Calculated properties

ferroelectric orthorhombic HfO2, nearest-neighbor Zr_Hf–Zr_Hf pair, charge -1, spin 1/2, about C1 symmetry, nucleus: Hf with 7 O at 2.06 to 2.23 Å, 3.51 Å from the atom with the most spin / HSE (remark: hardly checked against measurements for such a metal; the electron may be partly the host's own; the isotropic part lacks core polarization) / principal component of A(¹⁷⁷Hf) with the smallest absolute value 25.8 MHz / hafnium-177 hyperfine interaction tensor eigenvalue with the middle absolute value 27.5 MHz / ¹⁷⁷Hf principal hyperfine coupling constant (largest in magnitude) 28.3 MHz